{"formula": "α-quartz SiO2", "sg": "P3_221", "case": "magnesium interstitial (Mg(i)), minimum-energy geometry along the jump path", "xc": "DFT-r2SCAN", "remark": "not checked against measurements", "lowest eigenvalue of the elastic dipole tensor in charge state +2, with the Fermi level at the VBM (positive for lattice expansion) [eV]": -2.3, "intermediate principal component of the defect elastic dipole in charge state +2, Fermi energy at the valence-band maximum, positive for a defect that expands the host [eV]": -0.7, "largest principal value of the elastic dipole tensor in charge state +2 with the Fermi level at the VBM (positive for lattice expansion) [eV]": 4.6}